DFT results

r²SCAN gives Pd substituting for Au (10-fold site) in Au2CuSn (space group R3m) (1 in 16) a substitution energy of -0.55 eV.
HSE06 predicts that InAg₃Ga₄S₈ (indium silver gallium sulfide) (space group P4/m) has a median energy of the optical transitions of 5.815 eV.
rVV10 gives a Bi substitutional on Nb (Bi_Nb) (site 1 of 2) in Hf₂ZrNb₂S₁₀ (hafnium zirconium niobium sulfide) (space group P3m1) (on 1 of 6 sublattice sites) a density of states within about 0.4 eV of the Fermi level of 0.377 states/eV per atom.
HSE06 predicts that a Ga substitutional on Cd (Ga_Cd) in zinc blende CdSe (space group F4̄3m) (on 1 of 16 sublattice sites) has a calculated widest gap near the Fermi level of 1.302 eV and a calculated gap between filled and empty levels of 0.000 eV. In the lab, undoped CdSe (zincblende, F-43m) shows a band gap of 1.7 eV (300 K).
PBEsol predicts that the intermetallic Mg₄RhNi (100) surface (space group I422) (film thickness 12.4 Å) has a work function of 3.46 eV.
PBEsol gives a neutral Al-on-Li antisite defect (Al_Li) in Li₂InAlSe₄ (lithium indium aluminum selenide) (space group I4̄2m) (40-atom supercell, elemental reference states) a defect formation energy of 2.58 eV.
optB88-vdW gives a substitutional K impurity (K_Bi) in rhombohedral Bi (on 1 of 32 sublattice sites) (remark: doubtful: it includes the strain energy of another functional's geometry) a substitution energy of 0.06 eV.
HSE06 predicts that La₂TeH₄ (space group R3̄m) has a calculated widest gap near the Fermi level of 2.567 eV and a calculated gap between filled and empty levels of 2.567 eV.
r²SCAN predicts that a P substitutional on Te (P_Te) in 1T-PdTe₂ (on 1 of 18 sublattice sites) has a lattice constant a of 4.046 Å, a lattice constant c of 5.208 Å, a mean distance from the doped site to its 3 nearest neighbours of 2.447 Å and a change in volume per atom of -1.350 %.
PBEsol gives Ir3Fe3Ni (space group Cmcm) (remark: not the ground state) a density of 15.53 g/cm³, a mean distance to the nearest neighbour of 2.513 Å, a lattice constant a of 3.755 Å, a lattice constant b of 24.37 Å, a lattice constant c of 3.754 Å and a mean distance from Ni to its 12 nearest neighbours of 2.566 Å.
LAK gives WTi3O8 (space group P2/m) a density of states within about 0.4 eV of the Fermi level of 0.459 states/eV per atom.
PBEsol predicts that a Sb substitutional on Sn (Sb_Sn) in intermetallic CaLaAuSn (space group F4̄3m) (on 1 of 8 sublattice sites) (remark: doubtful) has a substitution energy of -0.67 eV.
r²SCAN predicts that intermetallic LaCoNiGa₅ (space group Imm2) has a density of 7.469 g/cm³, a mean distance to the nearest neighbour of 2.438 Å, a lattice constant a of 4.015 Å, a lattice constant b of 6.861 Å, a lattice constant c of 9.768 Å and a mean distance from Co to its 7 nearest neighbours of 2.417 Å.
PBEsol gives the rhombohedral Ni₃S₂ (0001) surface (film thickness 4.7 Å) a density of states within about 0.2 eV of the Fermi level of 1.262 states/eV per atom.
r2SCAN+D3(BJ) gives the (110) surface of NaCaP (space group F-43m) (19.0 Å film) an electron affinity of 2.19 eV.
r²SCAN predicts that the intermetallic Ru₅Ni₂ (112̄0) surface (space group R3̄m) (film thickness 6.6 Å) has a work function of 4.46 eV.
HSE06 gives a Cl substitutional on O (Cl_O) (3-fold site) in M-TaEuO₄ (on 1 of 16 sublattice sites) a substitution energy of 2.99 eV.
rev-vdW-DF2 predicts that a (010)-oriented film of intermetallic ScPdAu₄ (~9 Å thick, indexed on the ordered crystal's axes, outermost Au replaced by Ag) has a work function of 4.64 eV.
r²SCAN gives a Te substitutional on Ta (Te_Ta) in Ba₂LaTaO₆ (barium lanthanum tantalum oxide) (space group R3̄) (on 1 of 4 sublattice sites) a largest spin moment on one atom of 0.165 μB.
HSE03 predicts that a neutral Ag-on-Au antisite in AuAgIn (space group I4mm) (27-atom cell) has a density of states within about 0.4 eV of the Fermi level of 0.295 states/eV per atom.
SCAN+rVV10 gives a neutral Ru vacancy defect (Vac_Ru) in RuCs₂Cl₅Br (space group I4mm) (36-atom host supercell) a density of states within about 0.4 eV of the Fermi level of 0.276 states/eV per atom, a spin polarisation near the Fermi level of -81.68 %, a net spin moment of the cell of 6 μB and a largest spin moment on one atom of 1.500 μB.
PBEsol gives the (112̄0) surface of Ta₃C₂ (tantalum carbide) (space group R3̄m) (film thickness 7.8 Å) a surface energy of 3.77 J/m2.
r²SCAN predicts that the ordered Cd₀.₂Zn₀.₈S (100) surface (space group Imm2) (film thickness 3.8 Å) has an ionization energy of 6.33 eV.
PBEsol gives ScNa₂SbSe₂S₂ (space group P2/m) a density of 4.003 g/cm³, a mean distance to the nearest neighbour of 2.723 Å, a lattice constant a of 6.854 Å, a lattice constant b of 3.911 Å, a lattice constant c of 7.113 Å and a β of the conventional cell of 108.9 °.
r²SCAN gives a neutral N vacancy (site 2 of 5) in In5GaN5Sb (space group P3m1) (36-atom cell, from the pure elements) a defect formation energy of 1.85 eV.
r²SCAN gives an Ag substitutional on Sn (Ag_Sn) (3-fold site) in Sn₃O₄ (tin oxide) (space group P2₁/c) (on 1 of 12 sublattice sites) (remark: doubtful: it includes the strain energy of another functional's geometry) a substitution energy of 3.57 eV.
r²SCAN predicts that a Cd substitutional on Mg (Cd_Mg) (next to 1 Ca and 11 Mg) in intermetallic CaMg₈ (space group I4/mmm) (on 1 of 24 sublattice sites) has a density of states within about 0.4 eV of the Fermi level of 0.447 states/eV per atom.
r²SCAN predicts that the (100) surface of CrRu2 (space group C2/m) (4.6 Å film) has a mean distance to the nearest neighbour of 2.429 Å, a distance between the film's outermost nuclei of 3.294 Å and a shortest distance between two atoms of 2.386 Å.
r2SCAN+rVV10 gives a Mo substitutional on Cu (Mo_Cu) in rhombohedral beta-CuCNS (on 1 of 8 sublattice sites) a net spin moment of the cell of 1 μB and a largest spin moment on one atom of 0.384 μB.
r²SCAN predicts that a 2D sheet of VCdI₄ (vanadium cadmium iodide) has a lattice constant a of 4.194 Å, a lattice constant b of 7.314 Å and a height between the outermost atoms of 3.355 Å.
HSE06 gives a Te substitutional on Cl (Te_Cl) in Cs₄HClBr₂ (space group P2/m) (on 1 of 4 sublattice sites) a substitution energy of 3.40 eV.
PBEsol gives a Ru substitutional on Nb (Ru_Nb) in tetragonal perovskite NbKO₃ (on 1 of 8 sublattice sites) a net spin moment of the cell of 3 μB.